| Crystal | Theory | Remark | Result |
|---|---|---|---|
| an interstitial N2 molecule in amorphous In-Ga-Zn oxide (In:Ga:Zn = 3:1:1) | HSE06 (relaxed in HSE06) | a learned potential made the glass; not checked against measurements; a lower hop is often missed; one hop doesn't show how mobile it is | standard deviation over sites beside voids of the lowest single-hop barrier (charge 0, N2 moves to another place) 0.74 eV |
| (O2)_i in a-InGaO (In:Ga = 1:1) | HISS | a learned potential made the glass; not checked against measurements; only 4 of 8 sites gave a value; it may sooner change its charge at most sites; a lower hop is often missed; one hop doesn't show how mobile it is; the sites that gave a value needn't be typical | standard deviation over sites beside voids of the lowest single-hop barrier (charge 0, O2 moves to another place) 0.47 eV |